Simulation summary

| formula | symmetry | case | method | remark | result |
|---|---|---|---|---|---|
| amorphous indium zinc oxide (In:Zn = 2:1 in atomic ratio) with interstitial oxygen | - | at a site where it relaxes in charge state 0 to a peroxide ion, with O–In bonds of 2.21 and 2.37 Å on one O and 2.18 and 2.18 Å on the other | HSE06 (relaxed in HSE06) | a learned potential made the glass; not checked against measurements, and a related check on crystals missed; one site in one model; includes a lasting rearrangement of the glass | correlation energy U -1.30 eV |
| TiN(111) slab capped by a complete layer of NH in place of the next N plane | - | C atom (bonded to 3 H and C; one of 3 alike) of intact adsorbed AlEt3, coverage = 1.08/nm2 | PBEsol ΔSCF on r2SCAN+rVV10 geometries | not checked against measurements; an idealized termination; the hole is probably overscreened in this small cell | core-level C 1s binding-energy shift (relative to C bonded to 3 H and C in gaseous AlEt3, after adding the adsorbate-free surface's work function) -2.80 eV |
| ordered GeSe0.25S0.75 | P-1 | Re_Ge, ordered alloy, 2i site coordinated by 2 S and 1 Se, mean distance 2.48 Å | HSE06 hybrid DFT | spin-orbit coupling matters here, and is left out; less sure for a partly filled d or f shell | charge-state transition level (+1/0) referenced to the VBM 0.34 eV; charge-state transition level (+1/0) under the CBM 1.30 eV; charge-state transition level (0/-1) referenced to the VBM 0.71 eV; charge-state transition level (0/-1) under the CBM 0.92 eV |
| antipolar orthorhombic (Pbca) Hf0.5Zr0.5O2 with Sc on 12.5% of the cation sites and compensating vacancies on 3.12% of the O sites | - | clamped to the polar phase's (111) plane at 0% biaxial strain, in its own lowest orientation, one quasi-random Hf14Zr14Sc4O62 cell | r2SCAN+rVV10 | not checked against measurements | pseudocubic lattice parameter, shortest axis 5.019 angstrom; second-longest pseudocubic lattice parameter 5.090 angstrom; longest edge of the pseudocubic cell 5.215 angstrom |
| reaction Ni(EtCp)2(g) + 4 AlH3(N(CH3)3)(g) → NiAl3(s) + Al(EtCp)(g) + EtCpH(g) + 4 N(CH3)3(g) + 11/2 H2(g) | - | EtCpH: 1-ethylcyclopentadiene | RPBE//rev-vdW-DF2 | this method missed its lab check, putting depositions too far uphill | electronic energy of reaction -2.76 eV; ΔG at 200 °C with each gas at 1 bar -6.76 eV; ΔG at 300 °C with each gas at 1 bar -7.55 eV; ΔG at 400 °C with each gas at 1 bar -8.35 eV |
| CuAl2 | I4/mcm | randomly placed Mg atoms on Al sites, 11.9 per 100 lattice sites, or 18% of the Al sites | r2SCAN on PBEsol geometries | - | rough proportion of the projected density of states (PDOS) at the Fermi energy due to copper 56 %; rough proportion of the projected density of states (PDOS) at the Fermi energy due to aluminum 39 %; rough proportion of the projected density of states (PDOS) at the Fermi energy due to magnesium 5 % |
| five-coordinate site of α-AlF3(01-12) | - | ligand transfer F* + SiCl2(CH3)2 → Cl* + SiFCl(CH3)2, which hands Cl to a top Al atom (originally bonded to 5 F), in-plane supercell area: 1.92 nm2 | r2SCAN+rVV10 | not checked against measurements; the ligand ends on another atom | reaction energy from the most stable bound state found to the separated products 1.60 eV |
| AlN(0001) with 4.0 × 10¹⁴ HCl/cm² adsorbed on an initial termination of 75% Al–NH2 and 25% Al–NH3 | - | in-plane supercell area: 1.00 nm2 | RPBE//r2SCAN+rVV10 | the polar slab has an unscreened field | vacuum level shift relative to the unmodified surface, referenced to the electrostatic potential deep in the slab 0.95 eV |
| hydroxylated monoclinic HfO2(-111), with 2.3 terminal OH, 2.3 bridging OH and 2.3 H2O per nm² | - | one impact of a neutral 50 eV Ar atom, incident along the normal, on a line that passes 1.16 Å from H 0.2 Å above the top and 1.18 Å from O 0.3 Å below the top, slab at 0 K | r2SCAN molecular dynamics | not checked against measurements; one trajectory, not a mean | exit angle of the scattered Ar from the surface normal 33 deg; angle through which the reflected Ar projectile is deflected from its original direction 147 deg |
| bare (110) surface of GaAs | - | band of the Ga-O stretch of O bonded to Ga and Mo (mixed with the skeletal bend at Mo bonded to As, Cl and two O; skeletal bend at Ga bonded to three As and O; one mode per cell) at the reacting site after the step MoO2Cl2 → MoO2Cl* + Cl*, slab model with a cell area of 1.4 nm² | r2SCAN+rVV10 | the product may have lower forms | mean bond distance of the stretching bonds 2.164 angstrom; Cartesian interatomic force constant along the bond 0.0 eV/Å²; relative contribution of the named vibration to the band 49 % |
| gaseous CrCp(CO)2(NO) | - | name: dicarbonyl(cyclopentadienyl)(nitrosyl)chromium | r2SCAN-D4//ωB97X-D3(BJ) | not checked against measurements | E(neutral) − E(anion) at the anion's equilibrium geometry 1.61 eV |
| gas-phase ligand-exchange reaction Pt(acac)2 + SiCl4 → Pt(acac)Cl + SiCl3OC(CH3)(CHC(CH3)(O)) | - | acac: acetylacetonate | r2SCAN-D4//ωB97X-D3(BJ) | not checked against measurements | enthalpy of the singlet transition state for step 1 of 2 relative to the separated reactants at 298 K 125.3 kJ mol⁻¹ |
| trinickel aluminide | Pm-3m | random distribution of Al on the Ni sublattice, defect site fraction 5.8/100 overall, 8% on Ni sites, FM initial guess, static ions, mean over x, y and z | LDA + Kubo-Greenwood on PBEsol geometries | the extrapolation to zero broadening is over 20% unsure; spin-orbit coupling, which is left out, would probably raise it; any ferromagnetism of this host is weak, and may not be real | spin-up residual resistivity (spin parallel to the initial moments) 100 μΩ cm; spin-down residual resistivity (spin antiparallel to the initial moments) 100 μΩ cm |
| amorphous In-Ga-Zn-O (In:Ga:Zn = 10:1:1) | - | O atom (bonded to 4 In; 3.50 Å from the defect) at an O vacancy (charge +2; the missing O was bonded to 3 In and 1 Zn; nearest metals In at 2.0 Å, Zn at 2.2 Å, In at 2.2 Å, In at 2.9 Å and Zn at 3.1 Å) | r2SCAN meta-GGA | not checked against measurements; a learned potential made the glass; includes a lasting rearrangement of the glass; without the cell's charged background, about 0.2 eV higher per unit of positive charge; with the core hole its sign may differ | O 1s binding energy shift in the initial-state approximation, relative to the O mean in the pristine film 0.30 eV; initial-state ΔBE(O 1s) vs. the same atom without the defect 0.10 eV |
| the reaction Ti(N(CH3)2)2Cl2* + H* → Ti(N(CH3)2)2Cl* + HCl* on Si-terminated C49-TiSi2(021) (axes a < c < b) | - | - | harmonic transition-state theory on rev-vdW-DF2 | this method missed its lab check on barriers | common logarithm of the rate constant of the forward reaction in s⁻¹ per site, at 200 °C and unit coverages -3.3; common logarithm of the rate constant of the forward reaction in s⁻¹ per site, at 300 °C and unit coverages -0.5; common logarithm of the rate constant of the forward reaction in s⁻¹ per site, at 400 °C and unit coverages 1.5; log₁₀(k_−1/s⁻¹), reverse step, per site with θ = 1 for each reacting adsorbate, T = 300 °C 9.3 |
| interstitial hydrogen near the interface between Al2O3 and Ge(001) | - | 0.7 Å into the amorphous Al2O3 from interface 1, the upper (001) face of Ge against Al2O3, bonded to 1 O at charge +1, bonded to 1 O at charge -1, Fermi level at the VBM of Ge, against H2 molecules | HSE06 hybrid DFT | one site in one model; includes a wider rearrangement of the stack; the H stays a proton, with its electrons on the stack's own atoms; not checked against measurements | E_form(q = 0) 0.18 eV |
| Si_2Ge≡Ge• dangling bond with added F, near the SiO2/relaxed Si0.5Ge0.5(001) interface | - | 0.5 Å deep in Si0.5Ge0.5, measured from interface 2 | HSE06 hybrid DFT | one site in one model; the site was built around H, so may be tight; a lower structure may be missing; not checked against measurements | ΔE(passivation) with F2 molecules as the source or sink of atoms, for ε_F at midgap in Si0.5Ge0.5 (negative values exothermic) -3.70 eV; reaction energy for defect + HF → passivated defect + 1/2 H2 (negative if exothermic), Fermi level at midgap of Si0.5Ge0.5 -0.79 eV |
| θ-Al2O3 | C2/m | Si on Al's site, on the Al site with 4 O neighbours at a mean 1.77 Å, net spin 1 μB at charge 0 and 0 μB at charge -1 | r2SCAN meta-GGA | one charge is never the lowest (negative U) | mass-weighted displacement ΔQ between charge states 0 and -1 1.66 amu^½ Å; maximum atomic displacement between charge states 0 and -1 0.15 angstrom |
| Si0.5Ge0.5(100), with OH on each dimer's Si and H on its Ge, on alternate sides of the row | - | reaction O-H* + ZnEt2 → O-ZnEt* + C2H6 (first ligand exchange), 1.22 nm² cell | transition-state theory on rev-vdW-DF2//r2SCAN+rVV10 | r2SCAN+rVV10 missed its lab check on barriers; one random arrangement of the alloy | log10 of the gas-surface reaction rate in s⁻¹ per free site at a reactant gas pressure of 1 Torr and 100 °C -1.5; log10 of the gas-surface reaction rate in s⁻¹ per free site at a reactant gas pressure of 1 Torr and 200 °C -1.2; log10 of the gas-surface reaction rate in s⁻¹ per free site at a reactant gas pressure of 1 Torr and 300 °C -1.0; log10 of the gas-surface reaction rate in s⁻¹ per free site at a reactant gas pressure of 1 Torr and 400 °C -0.8; log10 of the rate constant in s⁻¹ from the adsorbed state at 100 °C 3.6; log10 of the rate constant in s⁻¹ from the adsorbed state at 200 °C 5.6 |
| α-cristobalite SiO2(101) with 4.9 single silanols per nm² | - | surface O atom (bonded to Si, and to V of the adsorbate; 0.4 Å below the adsorbate-free surface's top heavy atom) beside the adsorbed product of the step O-VO(OiPr)2* + H2O → O-VO(OH)(OiPr)* + iPrOH (earlier: VO(OiPr)3 binds at O-H and loses OiPr as iPrOH), coverage 0.61 per nm² | HSE06 ΔSCF on r2SCAN+rVV10 geometries | its lab check passed, but had no case like this; the product may have lower forms | O 1s core ionization energy (relative to the vacuum level of the surface with no adsorbate, calibrated using one experimental peak) 537.23 eV; oxygen 1s core-electron binding energy shift (ΔCEBE) from the same level in the substrate -0.72 eV |
| MgZnO2 (Pmc2₁) with 12.5% Mo substitution for Mg (2.6×10²¹ cm⁻³) | - | ordered alloy, periodic array of neutral dopants, at the undoped r2SCAN lattice, site symmetry 1, no spin-orbit coupling | LAK on r2SCAN geometries | not checked against measurements; the host is distorted throughout the cell; another form is close in energy, and other methods may prefer it; the conduction band edge is ill-defined | shift of the lowest majority-spin component of the split CBM relative to the undoped CBM -1.248 eV; share of spectral weight held by the lowest level resulting from the splitting of the majority-spin CBM 9 %; doping-induced conduction band edge shift ΔE_c for the second split level from the bottom (majority spin) -1.196 eV; spectral weight of the second-lowest CBM-derived level (majority spin) 28 %; doping shift of the third-lowest level of the split conduction-band edge in the majority-spin channel -0.810 eV; spectral weight of the third-lowest level into which the conduction band edge splits, majority spin 8 % |
| bare W(110) | - | ordered monolayer of the carboxylic acid C12H25NO2 (R-COOH → RCOO* + ½ H2, R = 11-aminoundecyl), 3.54 molecules per nm², 1 per cell | r2SCAN+rVV10 on rev-vdW-DF2 geometries | this kind of calculation missed its lab check; such changes were mostly too negative; a carboxylate has bent over, and binds through its carbon too | work function shift ΔΦ on coating -2.15 eV |
| nickel disilicide | - | open ledge with line direction [11-2] on the (111)-oriented surface, fluorite structure, unreconstructed, full Si-Ni-Si trilayer termination, single-layer step on vicinal (597), terrace width 13.3 Å, second most stable edge in PBEsol at midpoint chemical potentials, lowest-coordinated edge atom 5-fold Si, 1 excess Si per period relative to bulk and terraces | r2SCAN+rVV10 on rescaled PBEsol geometries | such dipoles came out smaller than the few measured ones | dipole moment per step-edge period μ_step (positive for a work function decrease) -0.269 D |
| non-crystalline SiOₓ of composition x = 1.75 (Si40O70 cell) | - | reaction Si-O + H2 → Si-H + H-O of one molecule with one Si-O bond, single typical bond, r = 1.63 Å, nearest neighbors 3 O + 1 Si for the attacked Si and 2 Si for the leaving O, θ(Si–O–Si) = 144° | r2SCAN on r2SCAN+rVV10 geometries | barely checked against measurements; the glass is a bond-switching model; probably about 0.2 eV too low, to judge by coupled cluster on molecules | transition state energy E_TS (referenced to the free gas and pristine glass) 2.99 eV; activation energy E_a from the lowest-energy pre-reaction state at the bond 3.05 eV |